[DFT-PBEsol] (100) MgAg₂Cu surface (#119), 7.9 Å thick layer: E_vac − EF = 4.06 eV
[DFT-HSE06] Sr4Au6AlGa (Fmm2): computed VBM–CBM gap = 0.00 eV
[DFT-r2SCAN] Ca₂IrCuN (#123), Ru-for-Ir substitution, 1 out of 6: electronic DOS in a window of about ±0.4 eV centered on the Fermi energy = 0.365 states/eV per atom
[DFT-HSE06] (010) KBr₂ surface (#12), 4.9 Å thick layer: electron affinity = 3.56 eV
[MS-B86bl] Hf₆Ir₅Rh (#2), neutral vacant Ir site (next to 7 Hf and 4 Ir), cell size N_atoms = 24: electronic DOS in a window of about ±0.4 eV centered on the Fermi energy = 0.487 states/eV per atom
[MACE-MPA-0 (machine-learned potential)] Sc₃IrO (#63), neutral vacant Sc site (15-fold site), 30 atoms per supercell, pure elements as reference: defect formation energy = 2.52 eV
[DFT-r2SCAN] CsLiS (P21/m): computed VBM–CBM gap = 2.70 eV
[PBEsol+DMFT] (110) MgRuIrGe surface (#216), 4.3 Å thick layer: largest screened d-shell local moment in the paramagnetic phase = 0.521 Bohr magnetons, largest equal-time local magnetic moment of any d shell = 1.529 Bohr magnetons, quasiparticle mass enhancement 1/Z = 1.371
[DFT-PBEsol] Mg4Au2Ag3 (P-3m1), Cd substituting for Ag (14-fold site), 1 in 12 (remark: doubtful): electronic DOS in a window of about ±0.4 eV centered on the Fermi energy = 0.261 states/eV per atom
[DFT-HSE06] (100) In₃PAs₂ surface (#119), 4.3 Å thick layer: electron affinity = 3.27 eV
[HISS+SOC] (001) Ba₄TeI₄ surface (#12), 10.3 Å thick layer (remark: doubtful: this k-mesh is coarse for a metal): E_vac − EF = 2.34 eV
[DFT-HSE06] actinium oxychloride (AcOCl) (#129), (100) surface plane, 4.2 Å thick layer: mean nearest-neighbor separation = 2.585 angstrom, vertical distance between the film's topmost and bottommost nuclei = 3.329 angstrom, minimum interatomic distance = 2.348 angstrom
[B3LYP] In2GaPAs2 (Pm) (remark: doubtful: it includes the strain energy of another functional's geometry): mixing energy relative to In₃PAs₂ and Ga₃PAs₂ in the Pm structure = 19.88 meV atom⁻¹
[DFT-PBEsol] bilayer nickelate La-326, S-for-O substitution (4-fold site), 1 out of 18: electronic DOS in a window of about ±0.4 eV centered on the Fermi energy = 0.533 states/eV per atom, spin polarisation near the Fermi level = -23.90 %, net magnetic moment of the simulation cell (spin only) = 2.292 Bohr magnetons, largest local magnetic moment (spin contribution) = 0.348 Bohr magnetons
[DFT-PBEsol] MgCo₃Al₂ (#123): c33 = 244.3 GPa, c44 = 126.8 GPa, isotropic Poisson ratio (VRH) = 0.218, longitudinal sound speed in the polycrystalline material = 7.045 km/s, vt (polycrystal) = 4.229 km/s, elastic Debye temperature θD = 610.3 K
[DFT-r2SCAN] tungsten diboride (WB₂) (#166), (101̄1) surface plane, 12.3 Å thick layer: E_vac − EF = 4.56 eV
[DFT-HSE06] SrMg4La5 (P4/mmm), Zr substituting for La (8-fold site), 1 in 20: electronic DOS in a window of about ±0.4 eV centered on the Fermi energy = 0.895 states/eV per atom
[DFT (LDA)] FeCoB₂ (#26): magnetic moment per atom = 0.25 μB per atom
[r2SCAN+D3(BJ)] RhSeI (#11), freestanding sheet, 2 monolayers: electron affinity = 4.26 eV
[DFT-r2SCAN] BaAuCu (#187): lattice parameter a = 4.535 angstrom, length of lattice vector c = 4.469 angstrom
[DFT-r2SCAN] Mg₂ZnNiO₄ (#65) (remark: not the ground state): shear modulus (VRH average) = 109.6 GPa, VRH-averaged elastic modulus E = 274.6 GPa, largest local magnetic moment (spin contribution) = 1.652 Bohr magnetons, mixing energy relative to Mg₃NiO₄ and Zn₃NiO₄ in the Cmmm structure = -5.239 meV atom⁻¹, isotropic Poisson ratio (VRH) = 0.253, longitudinal sound speed in the polycrystalline material = 7.935 km/s
[PET-MAD-S 1.6 (machine-learned potential)] PtNi₂Al₃ (#123), Pb-for-Al substitution (14-fold site), 1 out of 12: substitutional energy = 2.93 eV
[PBEsol+D3(BJ)] Ag₅Al₇ (#6): electronic DOS in a window of about ±0.4 eV centered on the Fermi energy = 0.325 states/eV per atom
[DFT-r2SCAN] WTi₂SiC₄ (#156): volume = 12.3 A^3/atom